First-principles data

Task: estimate the r2SCAN+rVV10 result for Y3Sb2As (P-3m1).
Answer: Y 4d PDOS per atom integrated over occupied states 2.0, Sb 5s PDOS per atom integrated over occupied states 1.5, antimony 5s band centre (filled states only, Fermi level at zero) -9.06 eV, Sb 5p PDOS per atom integrated over occupied states 3.9, antimony 5p band centre (filled states only, Fermi level at zero) -2.17 eV and As 4s PDOS per atom integrated over occupied states 1.5